r2SCAN meta-GGA gives stannite Cu2CdGeTe4 a density of 5.96 g/cm³, an energy above competing phases of 10 meV/atom and a cohesive energy of 2.96 eV/atom. Experiment gives Cu2CdGeTe4 (I-42m) a density of 6.05 g/cm³ (tetragonal).